BaGe2As2 (#105)
functional: r²SCAN+rVV10
nearest-neighbour Ge–As distance: 2.42 Å
nearest-neighbour Ba–As distance: 3.38 Å

BiYSe3 (#160)
functional: r²SCAN+rVV10
nearest-neighbour Y–Se distance: 2.76 Å
nearest-neighbour Bi–Se distance: 2.83 Å

Ruddlesden–Popper Zr2Ba3O7
functional: DFT (r2SCAN)
nearest-neighbour Zr–O distance: 2.09 Å
nearest-neighbour Ba–O distance: 2.64 Å

orthorhombic CuGeO3 (Pmma)
functional: r²SCAN+rVV10
nearest-neighbour Ge–O distance: 1.75 Å
nearest-neighbour Cu–O distance: 1.93 Å

cubic hafnium pyrovanadate (#205)
functional: DFT (r2SCAN)
nearest-neighbour V–O distance: 1.68 Å
nearest-neighbour Hf–O distance: 2.06 Å

Cu3CoP4O16 (#6)
functional: DFT (r2SCAN)
nearest-neighbour P–O distance: 1.50 Å
nearest-neighbour Cu–O distance: 1.80 Å
nearest-neighbour Co–O distance: 1.90 Å

nickel orthosilicate (#62)
functional: r²SCAN+U
nearest-neighbour Si–O distance: 1.62 Å
nearest-neighbour Ni–O distance: 2.04 Å

zirconium molybdate (#164)
functional: r²SCAN+rVV10
nearest-neighbour Mo–O distance: 1.70 Å
nearest-neighbour Zr–O distance: 2.08 Å

Mn3CrP6O24 (#146)
functional: DFT (r2SCAN)
nearest-neighbour P–O distance: 1.52 Å
nearest-neighbour Cr–O distance: 1.79 Å
nearest-neighbour Mn–O distance: 1.85 Å

NbSe2I2 (#12)
functional: r²SCAN+rVV10
shortest Se–Se bond length: 2.29 Å
nearest-neighbour Nb–Se distance: 2.62 Å
nearest-neighbour Nb–I distance: 2.98 Å

Ca5B3O9F (#8)
functional: DFT (r2SCAN)
nearest-neighbour B–O distance: 1.37 Å
nearest-neighbour Ca–O distance: 2.26 Å
nearest-neighbour Ca–F distance: 2.36 Å

NbIrS4 (Pmn21)
functional: r²SCAN+rVV10
nearest-neighbour Nb–S distance: 2.34 Å
nearest-neighbour Ir–S distance: 2.38 Å

Ni3Fe5 (#65)
functional: DFT (r2SCAN)
nearest-neighbour Fe–Ni distance: 2.37 Å
shortest Fe–Fe bond length: 2.45 Å

Ca10O(PO4)6 (P-6)
functional: DFT (r2SCAN)
nearest-neighbour P–O distance: 1.53 Å
nearest-neighbour Ca–O distance: 2.16 Å

CZTS (#31)
functional: DFT (r2SCAN)
nearest-neighbour Cu–S distance: 2.29 Å
nearest-neighbour Zn–S distance: 2.34 Å
nearest-neighbour Sn–S distance: 2.43 Å

Ni2BiBP2O10 (#11)
functional: r²SCAN+U
nearest-neighbour B–O distance: 1.47 Å
nearest-neighbour P–O distance: 1.52 Å
nearest-neighbour Ni–O distance: 2.03 Å
nearest-neighbour Bi–O distance: 2.14 Å